According to RPBE at r2SCAN's lattice, a defect pair of interstitial Li and a substitutional Pt impurity (Liᵢ–Pt_{Si}) in silicon (charge -1, Cs symmetry) (remark: the ground state's spin is unsure) has a bond length r(Li–Pt) at the defect centre (64-site cell, one-point Brillouin-zone sampling) of 2.453 Å.